First-principles data

gaseous Mo(C2Me2)(CO)4, name: (2-butyne)tetracarbonylmolybdenum | ωB97M-V//ωB97X-D3(BJ) | ΔE for cation relaxation from the neutral equilibrium structure -0.31 eV | anion relaxation energy (E_relaxed − E_neutral geometry) -0.21 eV
gaseous C2H3Cl, name: chloroethylene | ωB97M-V//ωB97X-D3(BJ) | ΔE for cation relaxation from the neutral equilibrium structure -0.24 eV
gaseous CClI, name: chloroiodomethylene | ωB97M-V//ωB97X-D3(BJ) | ΔE for cation relaxation from the neutral equilibrium structure -0.74 eV | anion relaxation energy (E_relaxed − E_neutral geometry) -0.32 eV
gaseous Al(EtCp)Me2, name: (ethylcyclopentadienyl)dimethylaluminium | ωB97M-V//ωB97X-D3(BJ) | ΔE for cation relaxation from the neutral equilibrium structure -0.31 eV
gaseous BH2(OMe), name: methoxyborane | ωB97M-V//ωB97X-D3(BJ) | ΔE for cation relaxation from the neutral equilibrium structure -0.85 eV
gaseous GeH(GeH3), name: (germyl)hydridogermanium | ωB97M-V//ωB97X-D3(BJ) | ΔE for cation relaxation from the neutral equilibrium structure -0.55 eV | anion relaxation energy (E_relaxed − E_neutral geometry) -0.11 eV
gaseous W(CO)3(NH3), name: amminetricarbonyltungsten | ωB97M-V//ωB97X-D3(BJ) | ΔE for cation relaxation from the neutral equilibrium structure -0.26 eV | anion relaxation energy (E_relaxed − E_neutral geometry) -0.17 eV
gaseous In(dmae), name: (2-dimethylaminoethoxo)indium | ωB97M-V//ωB97X-D3(BJ) | ΔE for cation relaxation from the neutral equilibrium structure -0.24 eV
gaseous SiMeI3, name: triiodo(methyl)silane | ωB97M-V//ωB97X-D3(BJ) | positive-ion energy change on relaxing from the neutral's geometry (ion undergoes rearrangement) -0.48 eV | anion relaxation energy (E_relaxed − E_neutral geometry) -1.15 eV
gaseous TaF4(OH), name: tetrafluoro(hydroxo)tantalum | ωB97M-V//ωB97X-D3(BJ) | ΔE for cation relaxation from the neutral equilibrium structure -2.14 eV | anion relaxation energy (E_relaxed − E_neutral geometry) -0.75 eV
gaseous W(CF3)Cl5, name: pentachloro(trifluoromethyl)tungsten | ωB97M-V//ωB97X-D3(BJ) | ΔE for cation relaxation from the neutral equilibrium structure -1.19 eV | anion relaxation energy (E_relaxed − E_neutral geometry) -0.44 eV
gaseous TaCl3(OMe), name: trichloro(methoxo)tantalum | ωB97M-V//ωB97X-D3(BJ) | ΔE for cation relaxation from the neutral equilibrium structure -0.86 eV
gaseous GeMe(vinyl), name: methyl(vinyl)germanium | ωB97M-V//ωB97X-D3(BJ) | ΔE for cation relaxation from the neutral equilibrium structure -0.46 eV | anion relaxation energy (E_relaxed − E_neutral geometry) -0.12 eV
gaseous Ga(NMe3), name: (trimethylamine)gallium | ωB97M-V//ωB97X-D3(BJ) | ΔE for cation relaxation from the neutral equilibrium structure -0.07 eV
gaseous GaMe(NCO), name: (isocyanato)(methyl)gallium | ωB97M-V//ωB97X-D3(BJ) | ΔE for cation relaxation from the neutral equilibrium structure -1.16 eV | anion relaxation energy (E_relaxed − E_neutral geometry) -0.48 eV
gaseous AgCl(PMe3), name: chloro(trimethylphosphine)silver | ωB97M-V//ωB97X-D3(BJ) | ΔE for cation relaxation from the neutral equilibrium structure -0.40 eV